Computed values

When C₇H₆Cl₂N₂O (P2₁/c, No. 14) is calculated with r²SCAN+rVV10, the mean Bader basin volume (C) is 9.7 Å³, the mean Bader basin volume (H) is 4.8 Å³, the mean Bader basin volume (O) is 17.3 Å³, the mean Bader basin volume (N) is 13.9 Å³ and the mean Bader basin volume (Cl) is 29.6 Å³.
When Rb6Br2Cl3F (C2/m) is calculated with r²SCAN + spin-orbit coupling, the valence spin splitting is 0.00 meV, the valence spin splitting coefficient α is 0.00 eV Å, the conduction spin splitting is 0.00 meV and the conduction spin splitting coefficient α is 0.00 eV Å.